Computed values

## FeAlO₃ (Pnma)
r²SCAN results
mean spins with what they induce (Fe): 4.84 μB

## Sc₆CuGa₅ (Cmmm)
r²SCAN results
energy of formation: -0.59 eV per atom

## Sn₄SbAsSe₂ (P2/m)
r2SCAN+rVV10 results
interband ε2 (0.5 eV): 20
interband ε2 (0.75 eV): 5.0
interband ε2 (1 eV): 4.4
interband ε2 (1.25 eV): 12
interband ε2 (1.5 eV): 46
interband ε2 (2 eV): 37

## 3c-Fe₇Se₈
r2SCAN+SOC results
magnetic anisotropy constant: -0.82 MJ/m³
magnetic anisotropy energy: -0.20 meV per magnetic atom
spin magnetisation: 0.17 T
experiment: Fe7Se8 (NiAs type): magnetic anisotropy constant 0.25 MJ/m³; Fe7Se8 (NiAs type, ordered vacancies): saturation magnetisation 0.0855 T (single crystal, 90 K, torque)